DFT results

PBE gives Ga on the Zn site in ordered Mg0.8Zn0.2O (R-3m, No. 166) (on 1 of 4 sublattice sites) (remark: doubtful) a net μ_spin per cell of 0.125 Bohr magnetons and a largest local magnetic moment (spin contribution) of 0.026 Bohr magnetons. PBEsol gives ordered In0.8Ga0.2Sb0.4P0.6 (Cm, No. 8) a volume of 27.6 Å^3/atom. PBE+D3(BJ) gives a sheet of In6Se5S (Cm) (2 layers) (remark: doubtful) an ionization potential (IP) of 5.74 eV. PBE predicts that Sn3ZrO8 (I-42m, No. 121) has a ΔEf of -1.98 eV/atom. PET-OMat-S (machine-learned potential) gives the (11-20) surface of δ′-NbN (P63/mmc) (4.5 Å film) a surface energy σ of 2.21 J/m^2. revTPSS predicts that Ga on the Sn site in SnO2 (tin(IV) oxide) (P3_121, No. 152) (with 11.1% gallium) has a net μ_spin per cell of 1 Bohr magnetons and a largest local magnetic moment (spin contribution) of 0.203 Bohr magnetons. MACE-MPA-0 (machine-learned potential) gives wurtzite-derived magnesium germanium nitride(010) (10.0 Å thick) a surface energy σ of 1.81 J/m^2. PBE predicts that Sb on the Ge site in ordered Si0.5Ge0.5 (Imm2, No. 44) (biaxial ε∥ = +1.2% on (110), doping level 1/16) (remark: doubtful: it includes the strain energy of another functional's geometry) has a substitution energy E_sub of 1.15 eV.